Computed values

r2SCAN meta-GGA gives O-site F in amorphous Ga-Zn mixed oxide ([Ga]:[Zn] = 5:1) (site: O, original coordination: 2 Ga (1.81, 1.84 Å) + 1 Zn (2.08 Å), Fermi level: CBM, reference states: ½F2 and ½O2) (remark: a learned potential made the glass; not checked against measurements; one site in one model) a ΔE_f (charge +1) of 0.03 eV and a ΔE_f (charge -1) of 0.70 eV.

rev-vdW-DF2 predicts that Ru(CH3CH)Cp(CO)2 adsorbed on Ru(0001) (remark: this method missed its lab check; some starts fell apart, so it may be short-lived) has a ΔE_f [Ru(s), CH4(g), H2O(g), H2(g) reference] of 8.31 eV.

rev-vdW-DF2 predicts that SiClN(CH3)2 on the Si-terminated C49-TiSi2(021) surface (a < c < b) (remark: this method missed its lab check) has a formation energy with respect to gaseous CH4, NH3, SiH4, HCl and H2 of -0.49 eV.

RPBE//rev-vdW-DF2 gives Mo((CH3)3CN) adsorbed on Mo(110) (remark: the same calculation in rev-vdW-DF2 missed its lab check; a bond is so stretched that an adsorbate may be little more than its pieces; a ligand is bound by another atom than usual) a ΔE_f [Mo(s), CH4(g), NH3(g), H2(g) reference] of 3.74 eV.

HSE06 hybrid DFT gives O_i in amorphous InGaZnO4 with a low mass density of 5.24 g/cm³ (at a site where it rests at charge 0 as a peroxide ion, with O bonded to Zn at 2.11 Å, In at 2.21 Å, and O bonded to Ga at 1.90 Å, In at 2.25 Å, Fermi level at the conduction band minimum, against ½O2) (remark: a learned potential made the glass; not checked against measurements, and a related check on crystals missed; a single hole may be bound too weakly; one site in one model) a ΔE_f (charge -1) of 0.10 eV.

HSE06 hybrid DFT gives an O vacancy near the interface of amorphous HfO2 on amorphous InGaZnO4 (0.0 Å into the amorphous HfO2 from interface 1, at a site bonded to 2 Hf + 1 In + 1 Zn, Fermi level at the VBM of amorphous InGaZnO4, against O2 molecules) (remark: one site in one model; includes a wider rearrangement of the stack; not checked against measurements) a ΔE_f, charge state 0 of 3.25 eV.

optB88-vdW//rev-vdW-DF2 predicts that Rh(PF3)4 adsorbed on Al/Rh-terminated RhAl(110) (remark: the same calculation in rev-vdW-DF2 missed its lab check) has a ΔE_f [Rh(s), HF(g), PH3(g), H2(g) reference] of -9.60 eV.

r2SCAN meta-GGA predicts that N on O's site in amorphous In-Ga-Zn oxide (In:Ga:Zn = 10:1:1) (at an O site originally bonded to Ga at 1.87 Å, In at 2.19 Å, In at 2.31 Å, Fermi level at the conduction band minimum, against ½N2 and ½O2) (remark: a learned potential made the glass; not checked against measurements, and a related check on crystals missed; a single hole may be bound too weakly; one site in one model) has a ΔE_f (charge 0) of 4.40 eV.

optB88-vdW//rev-vdW-DF2 gives Ti(C2H5)Cl3 on Al-terminated gamma-TiAl(110) (remark: the same calculation in rev-vdW-DF2 missed its lab check) a ΔE_f [Ti(s), CH4(g), HCl(g), H2(g) reference] of -4.86 eV.

HISS gives H_i in a-In-Zn-O (In:Zn = 2:1) (site-averaged, E_F at the CBM, relative to ½H2) (remark: a learned potential made the glass; not checked against measurements) a ΔE_f (charge +1) of -0.96 eV.

RPBE//rev-vdW-DF2 predicts that Ir(211) with adsorbed CCCCC (remark: the same calculation in rev-vdW-DF2 missed its lab check) has an E_f (vs. CH4(g), H2(g)) of 9.00 eV.

r2SCAN meta-GGA predicts that an O vacancy near the interface of SiO2 on the (0001) and (000-1) faces of 4H-SiC (4.0 Å into the amorphous SiO2 from interface 1, the Si face, (0001), of 4H-SiC against SiO2, at a site bonded to 2 Si, Fermi level at the VBM of 4H-SiC, against O2 molecules) (remark: one site in one model; a nearby site is lower; a lower state of another sort isn't counted; not checked against measurements) has a ΔE_f, charge state +2 of 7.27 eV.

HSE06 hybrid DFT predicts that O vacancy near the amorphous HfO2/amorphous In3GaZn2O8 interface (interface 1, depth 4.4 Å into a-HfO2, first shell of 3 Hf, Fermi energy at the a-In3GaZn2O8 VBM, molecular O2 as reference) (remark: one site in one model; not checked against measurements) has a ΔE_f, charge state +1 of 3.39 eV and a ΔE_f, charge state 0 of 6.48 eV.

r2SCAN meta-GGA predicts that interstitial F in amorphous In-Ga-Zn oxide (In:Ga:Zn = 3:2:1) (at a site where it rests at charge -1 as a fluoride ion, with F bonded to Ga at 1.93 Å, In at 2.29 Å, In at 2.58 Å, Fermi level at the conduction band minimum, against ½F2) (remark: a learned potential made the glass; not checked against measurements; one site in one model) has a ΔE_f (charge -1) of -3.08 eV.

HSE06 hybrid DFT predicts that O interstitial close to the Si(001)/Si4O5N2 interface (0.8 Å into the Si from interface 2, bonded to 2 Si at charge 0, Fermi level at the VBM of Si, against O2 molecules) (remark: one site in one model; not checked against measurements) has a ΔE_f, charge state 0 of -3.90 eV.

optB88-vdW//rev-vdW-DF2 gives HCO(ads) on CO-precovered Rh(111) with a CO areal density of 6.0 × 10^14 cm⁻² (1.01 nm² surface supercell) (remark: the same calculation in rev-vdW-DF2 missed its lab check on clean surfaces) a ΔE_f (vs. CH4(g), H2O(g), H2(g)) of 1.15 eV.

optB88-vdW//rev-vdW-DF2 predicts that B2* on Si-terminated PtSi(011) (setting with b < a < c) (remark: the same calculation in rev-vdW-DF2 missed its lab check) has an E_f (vs. BH3(g), H2(g)) of 0.29 eV.

RPBE//rev-vdW-DF2 gives AlH2(N(CH3)3) adsorbed at the Al/Sc-terminated (111) face of Al3Sc (remark: the same calculation in rev-vdW-DF2 missed its lab check) a ΔE_f [Al(s), CH4(g), NH3(g), H2(g) reference] of 2.54 eV.

rev-vdW-DF2 gives Mo(NH2)Cl/β-Mo2N(001) (mixed Mo/N termination) (remark: this method missed its lab check; the program warned about an electronic state) a ΔE_f [Mo(s), HCl(g), NH3(g), H2(g) reference] of -2.10 eV.

HISS gives H interstitial near the amorphous HfO2/amorphous InGaZn4O7 interface (site in a-HfO2 at 5.8 Å from interface no. 2, bound to 1 O in the +1 state and to 2 Hf in the -1 state, Fermi energy at the a-InGaZn4O7 valence band edge, vs. H2 molecules) (remark: one site in one model; its depth differs with its charge; not checked against measurements) a ΔE_f, charge state +1 of -4.09 eV.

r²SCAN+rVV10//rev-vdW-DF2 predicts that cyclic CH2CHCHCHCHCH adsorbed on the Ni(111) surface (remark: the same calculation in rev-vdW-DF2 missed its lab check) has an E_f (vs. CH4(g), H2(g)) of 5.40 eV.

HSE06 hybrid DFT gives the N_O defect in a-In-Ga-Zn-O with a cation ratio of In:Ga:Zn = 2:2:1 (n-type limit (E_F at the CBM), chemical potentials set by ½N2 and ½O2, original first shell of the O site: Ga at 1.86 Å, In at 2.09 and 2.23 Å) (remark: a learned potential made the glass; not checked against measurements, and a related check on crystals missed; one site in one model) a ΔE_f (charge -1) of 3.73 eV.

rev-vdW-DF2 gives Al(C2H5)3Cl(ads) on Al-terminated CuAl2(001), θ phase (remark: this method missed its lab check) a ΔE_f [Al(s), CH4(g), HCl(g), H2(g) reference] of 1.63 eV.

HSE06 (relaxed in HSE06) predicts that O-site F in amorphous In-Ga mixed oxide ([In]:[Ga] = 1:1) (n-type limit (E_F at the CBM), chemical potentials set by ½F2 and ½O2, original first shell of the O site: Ga at 1.83 Å, In at 2.09 and 2.10 Å) (remark: a learned potential made the glass; not checked against measurements; one site in one model) has a ΔE_f (charge +1) of -0.52 eV.

r2SCAN meta-GGA gives O_i in a-Ga-Zn-O (Ga:Zn = 2:1) (ε_F at the CBM, chemical potential from ½O2, site with a peroxo group for q = 0, binding Ga (1.89 Å) and Zn (2.22 Å) through one O, Ga (1.86 Å) and Zn (2.05 Å) through the other) (remark: a learned potential made the glass; not checked against measurements, and a related check on crystals missed; one site in one model) a ΔE_f (charge 0) of 0.92 eV and a ΔE_f (charge -2) of -1.99 eV.

rev-vdW-DF2 gives the SiIOC(CH3)(CHC(CH3)(O)) surface species on (011)-oriented, Si-terminated IrSi (axes chosen so that b < a < c) (remark: this method missed its lab check) a formation energy with respect to gaseous CH4, H2O, SiH4, HI and H2 of 0.73 eV.

r²SCAN+rVV10//rev-vdW-DF2 gives atomic N adsorbed on Mo/Si-terminated tetragonal MoSi2(110) (remark: the same calculation in rev-vdW-DF2 missed its lab check) an E_f (vs. NH3(g), H2(g)) of -0.60 eV.

r2SCAN meta-GGA predicts that V_N near the Si2N2O/Si(001) interface (1.7 Å into the amorphous Si2N2O from interface 2, site bonded to 3 Si, E_F at the VBM of Si, vs. N2 molecules) (remark: one site in one model; a nearby site is lower; a lower state of another sort isn't counted; not checked against measurements) has a ΔE_f, charge state +1 of 3.23 eV.

HISS predicts that the hydrogen interstitial (H_i) in the vicinity of the Si(001)–SiO2 interface (structural model 2) (1.9 Å into the Si from interface 2, bonded to 2 Si at charge +1, bonded to 1 Si at charge -1, Fermi level at the VBM of Si, against H2 molecules) (remark: one site in one model; not checked against measurements) has a ΔE_f, charge state +1 of 0.10 eV, a ΔE_f, charge state 0 of 0.86 eV and a ΔE_f, charge state -1 of 2.05 eV.

r²SCAN+rVV10//rev-vdW-DF2 predicts that the Hf(NH3)F adsorbate on the Hf/N-terminated HfN(100) facet (remark: the same calculation in rev-vdW-DF2 missed its lab check; the program warned about an electronic state) has a ΔE_f [Hf(s), HF(g), NH3(g), H2(g) reference] of -2.16 eV.

HSE06 (relaxed in HSE06) predicts that O-site F in amorphous Ga-Zn mixed oxide ([Ga]:[Zn] = 1:5) (site: O, original coordination: 2 Ga (1.80, 1.82 Å) + 1 Zn (1.96 Å), Fermi level: CBM, reference states: ½F2 and ½O2) (remark: a learned potential made the glass; not checked against measurements; one site in one model; the ion has left its site, so it's more like an interstitial near a neutral vacancy) has a ΔE_f (charge -1) of 0.42 eV.

r2SCAN meta-GGA predicts that one added water molecule (whole or as two hydroxyls) in amorphous In-Zn oxide (In:Zn = 5:1) (at a site beside a void where it rests at charge 0 as two hydroxyls, with O bonded to In at 2.23 Å, In at 2.32 Å, In at 2.50 Å, and O bonded to In at 2.14 Å, In at 2.31 Å, In at 2.41 Å, Fermi level at the conduction band minimum, against water vapour) (remark: a learned potential made the glass; not checked against measurements, and a related check on crystals missed; without dispersion; one site in one model) has a ΔE_f (charge 0) of -1.04 eV.